First-principles data

| Crystal | Space group | Method | Result |
|---|---|---|---|
| Sc3MgZr2 | P4/mmm, No. 123 | r2SCAN | interband part of Im ε(ω) at a photon energy of 0.5 eV 87; interband part of Im ε(ω) at a photon energy of 0.75 eV 55; interband part of Im ε(ω) at a photon energy of 1 eV 42; interband part of Im ε(ω) at a photon energy of 1.25 eV 28; interband part of Im ε(ω) at a photon energy of 1.5 eV 21; interband part of Im ε(ω) at a photon energy of 2 eV 18 |
| BaMgRhAl2 | P4/mmm, No. 123 | r2SCAN | interband part of Im ε(ω) at a photon energy of 0.5 eV 12; interband part of Im ε(ω) at a photon energy of 0.75 eV 9.6; interband part of Im ε(ω) at a photon energy of 1 eV 10; interband part of Im ε(ω) at a photon energy of 1.25 eV 10; interband part of Im ε(ω) at a photon energy of 1.5 eV 11; interband part of Im ε(ω) at a photon energy of 2 eV 14 |
| La2PdSn3 | Cm | r2SCAN | interband part of Im ε(ω) at a photon energy of 3 eV 14; interband part of Im ε(ω) at a photon energy of 5 eV 8.4 |
| NbW2Ir3 | P4/mmm | r2SCAN | interband part of Im ε(ω) at a photon energy of 0.5 eV 45; interband part of Im ε(ω) at a photon energy of 0.75 eV 16; interband part of Im ε(ω) at a photon energy of 1 eV 15; interband part of Im ε(ω) at a photon energy of 1.25 eV 18; interband part of Im ε(ω) at a photon energy of 1.5 eV 21; interband part of Im ε(ω) at a photon energy of 2 eV 29 |
| Zr3Zn5 | Cmmm, No. 65 | r2SCAN | interband part of Im ε(ω) at a photon energy of 3 eV 15; interband part of Im ε(ω) at a photon energy of 5 eV 8.7 |
| Ca2Pd3AuGa4 | P-4m2, No. 115 | r2SCAN | interband part of Im ε(ω) at a photon energy of 3 eV 3.8; interband part of Im ε(ω) at a photon energy of 5 eV 5.5 |
| Mg6PdAg2 | P-3m1, No. 164 | r2SCAN | interband part of Im ε(ω) at a photon energy of 3 eV 5.7; interband part of Im ε(ω) at a photon energy of 5 eV 1.8 |
| Zr4ON | C2/c, No. 15 | r2SCAN | interband part of Im ε(ω) at a photon energy of 3 eV 12; interband part of Im ε(ω) at a photon energy of 5 eV 6.5 |